First-principles data

(110)-oriented tetragonal Ba5Ga surface (P4/mmm), d_slab = 8.8 Å by HSE (remark: doubtful: it includes the strain energy of another functional's geometry) => surface energy 0.32 J/m²
Heusler ScPd2Al by r²SCAN => computed band gap 0.00 eV
hexagonal KSrBi (P6_3/mmc) by MACE-MPA-0 (machine-learned potential) (remark: without LO-TO splitting) => highest zone-center phonon 134 cm⁻¹
(11-20)-oriented trigonal Hf2ZrTiN4 surface (P3m1), d_slab = 6.2 Å by GGA-PBEsol => surface energy 2.75 J/m²
NiGa5 (I4/mcm), Pt substituting for Ni, 1 in 4 by r²SCAN => lattice constant a 6.314 Å, lattice constant c 9.687 Å, mean distance from the doped site to its 10 nearest neighbours 2.647 Å, change in volume per atom 2.272 %
tetragonal InGa2Al2P5 (I-4m2), Cd substitutional on Ga, 1 out of 6 by HSE => computed widest gap near the Fermi level 1.883 eV, computed gap between filled and empty levels 0.000 eV
tetragonal MgRu2Sn2 (P4/mbm), neutral Sn interstitial, 30 atoms per supercell, pure elements as reference by HSE (remark: doubtful: it includes the strain energy of another functional's geometry) => formation energy 3.72 eV
monoclinic Ca3Pt4Si2 (C2/m), neutral vacant Pt site (3-fold site), 27 atoms per supercell, pure elements as reference by GGA-PBEsol => formation energy 2.29 eV